DFT results

When hexagonal Mg2IrGe (P6_3/mmc, #194) is calculated with r2SCAN, the plasma frequency is 5.10 eV, the rms Fermi velocity is 8.36 ×10⁵ m/s, the resistivity times mean free path is 17.4 ×10⁻¹⁶ Ω m², the lowest plasma frequency is 1.41 eV, the highest plasma frequency is 6.17 eV and the resistivity times mean free path along best axis is 12.3 ×10⁻¹⁶ Ω m².
We ran r²SCAN+rVV10 on orthorhombic C17H18OS2 (Iba2, #45) and found that its electrons per atom (filled shells, S 3p) is 4.0 and its band centre from the valence band top (filled shells, S 3p) is -2.24 eV.
We ran r2SCAN on tetragonal CaAg2Ge2 (P4/nmm, #129) and found that its resistivity times mean free path along worst axis is 20.2 ×10⁻¹⁶ Ω m².
When Mn2AgAu6 (C2/m) is calculated with r2SCAN, the computed band gap is 0.00 eV.